DFT results

crystal & symmetry & system & functional & remark & result \\
\hline
clean bixbyite In$_{2}$O$_{3}$(111) surface & - & O atom (in ClMoO2; bonded to Mo, and to In of the surface; one of 2 alike) of the adsorbed product of the step MoO2Cl2 → MoO2Cl* + Cl*, at a coverage of 0.56/nm² & PBEsol ΔSCF on r2SCAN+rVV10 geometries & its lab check passed, but had no case like this; the product may have lower forms & core-level O 1s binding energy (from the vacuum level of the adsorbate-free surface, calibrated to one measured line) 536.52 eV; core-level O 1s binding-energy shift (relative to the substrate's own line) 1.42 eV \\
a free-standing (010) film of 6 cation layers cut from antipolar orthorhombic (Pbca) Hf0.5Zr0.5O2 & - & indexed on a 10.0 × 5.2 × 5.1 Å cell, Hf and Zr in alternate planes, with 2 H2O taken up on each face per 51 Å² cell & LDA on r2SCAN+rVV10 geometries & not checked against measurements & energy relative to the bulk monoclinic (P21/c) phase and free H2O at 0 K 114.2 meV per cation; energy of the crystal that it was cut from relative to the bulk monoclinic (P21/c) phase 26.8 meV per cation \\
benzaldehyde adsorbed on Ru(0001), with a full layer of H in fcc hollows & - & non-dissociative adsorption, θ = 0.99 nm⁻² & rev-vdW-DF2 & not checked against measurements & adsorption energy (negative if bound) -0.58 eV \\
Si(111) surface with every top-layer atom capped by a single Cl & - & recoil ejection of SiCl from the surface, 8.435 eV center-of-mass recoil of SiCl along the outward normal, with its Si atom 2.06 Å below the highest atom and 3 Si-Si bonds to the substrate, cell area 1.15 nm², T = 0 K, one trajectory & r2SCAN molecular dynamics & - & kinetic energy of the SiCl along the normal (at 10.17 fs) 7.57 eV; kinetic energy of the SiCl along the normal (at 21.46 fs) 5.55 eV; kinetic energy of the SiCl along the normal (at 36.68 fs) 3.15 eV; kinetic energy of the SiCl along the normal (at 53.64 fs) 1.92 eV; kinetic energy of the SiCl along the normal (at 78.43 fs) 1.18 eV; kinetic energy of the SiCl along the normal (at 106.38 fs) 0.82 eV \\
amorphous Si2N2O & - & reaction Si-N + H2O → Si-OH + H-N of one molecule with one Si-N bond, at one 1.75 Å bond picked as typical, with the attacked Si bonded to 4 N, and the leaving N to 3 Si at angles of 90° and 151° to the bond & r2SCAN on r2SCAN+rVV10 geometries & barely checked against measurements; a learned potential made the glass; other bonds change too; probably about 0.2 eV too low, to judge by coupled cluster on molecules; includes the molecule's move from another atom, where it may react more easily & activation barrier (from the molecule's lowest state beside the bond) 2.31 eV \\
6-cation-layer free-standing (0001) slab of hexagonal wurtzite ZnO (P63mc) & - & 2×2 slab, Cl⁻ on the positive side and H⁺ on the negative side, each at a coverage of 2 per 36 Å² & r2SCAN+rVV10 & not checked against measurements & polar displacement in the film's middle as a share of the bulk's (along the bulk's direction) 103 %; polar displacement of the cations relative to the anions in the film's middle (in-plane magnitude) 0.002 Å; polar displacement of the cations relative to the anions in the film's middle (toward the positive face) 0.641 Å \\
β-Si3N4 & P63/m & Fe on Si's site, charge +1, spin 5/2, about Cs symmetry, nucleus: N with 2 Si at 1.74 Å and 1 Fe at 1.85 Å, 1.85 Å from the atom with the most spin & HSE06 & a state with opposed spins is lower; not HSE06's ground state & principal ¹⁴N hyperfine value (smallest in size) 4.33 MHz; principal ¹⁴N hyperfine value (middle in size) -4.53 MHz; principal ¹⁴N hyperfine value (largest in size) 6.96 MHz; core-polarization part of the isotropic ¹⁴N hyperfine coupling 2.14 MHz \\
a-Ga$_{2}$O$_{3}$ & - & O atom (neighbours Ga at 1.79 Å (which has 4 O), Ga at 1.91 Å (5 O), Ga at 2.19 Å (4 O); 2.47 Å from the defect) at an O vacancy holding one H (charge -1; as H on metal; the missing O was bonded to 3 Ga; nearest metals Ga at 1.7 Å, Ga at 1.9 Å, Ga at 2.2 Å, Ga at 2.7 Å and Ga at 3.2 Å) & r2SCAN & not checked against measurements; a learned potential made the glass; metals trap two of the electrons, and in HSE06 such forms are almost never as stable as charge +1; without the cell's charged background, about 0.2 eV higher per unit of positive charge; with the core hole its sign may differ & initial-state O 1s binding-energy shift (relative to its element's mean in the defect-free film) -0.55 eV; initial-state O 1s binding-energy shift (relative to the same atom without the defect) -1.12 eV \\
a free-standing (112) film of 8 cation layers cut from tetragonal (P42/nmc) ZrO2 & - & indexed on a 3.6 × 3.6 × 5.2 Å cell, with 1 × (O replaced by 2 Cl) on each face per 37 Å² cell & r2SCAN+rVV10 & not checked against measurements & energy of the crystal that it was cut from relative to the bulk monoclinic (P21/c) phase 60.9 meV per cation \\
wurtzite AlN with Mg on 16.7% of the cation sites and Ti on 16.7% of the cation sites & - & (0001) film at -2% biaxial strain, one quasi-random Al32Mg8Ti8N48 cell & r2SCAN+rVV10 & - & mean Born effective charge of N (perpendicular to c) -2.64 e; mean Born effective charge of N (along c) -2.78 e \\
clean (110) surface of molybdenum & - & reaction Mo(PhEt)2 → C16H19Mo* + H* (by C-H scission; Mo(PhEt)2 = bis(ethylbenzene)molybdenum) at a full inhibitor layer of aniline (bound by aniline → C6H6N* + ½ H2; 2.6 per nm²), less one molecule per cell,, cell footprint 1.54 nm² & r2SCAN+rVV10 & a spectator ligand has slipped on or left its metal & Bader charge of the reacting Mo atom at the transition state 0.24 e; Bader charge of the reacting C atom at the transition state -0.38 e; Bader charge of the reacting H atom at the transition state -0.12 e \\
2H-WS2 & P63/mmc & Sn on S's site, with the pure elements as reservoirs & rev-vdW-DF2 with HSE06 band edges & not converged with the cell's size; not checked against measurements & formation energy with Fermi level in mid gap 3.37 eV; most stable charge with Fermi level in mid gap -1 e \\
Ir & No. 225 & fully relaxed (111)[1$\bar{1}$0] shear deformation & r2SCAN & past the first instability in r2SCAN & true shear stress (at 12.2% shear strain) 21.5 GPa; true shear stress (at 14% shear strain) 22.5 GPa; true shear stress (at 15.8% shear strain) 22.3 GPa; true shear stress (at 17.5% shear strain) 21.2 GPa \\
polar Pca2₁ phase of Hf$_{0.5}$Zr$_{0.5}$O$_{2}$ with 6.25 cat.% Ti & - & (111) layer biaxially strained by 0%, one Hf$_{15}$Zr$_{15}$Ti$_{2}$O$_{64}$ quasirandom cell, no configurational averaging & r2SCAN+rVV10 & - & mean Bader charge of Ti 2.36 e; mean Bader charge of Hf 2.73 e; mean Bader charge of Zr 2.69 e; mean Bader charge of O -1.34 e \\
bare Cu(111) & - & ordered monolayer of the phosphonic acid C6H2F5O3P (R-PO(OH)2 → RPO3H* + ½ H2, R = pentafluorophenyl), 2.6 molecules per nm², 1 per cell & optB88-vdW on rev-vdW-DF2 geometries & not checked against measurements & reaction energy per molecule (from the uncoated surface and the gas, negative if favourable) -1.57 eV \\
gaseous SiH2ClI & - & name: chloroiodosilane & ωB97M-V//ωB97X-D3(BJ) & not checked against measurements & adiabatic electron affinity 0.75 eV; anion vertical detachment energy 2.51 eV \\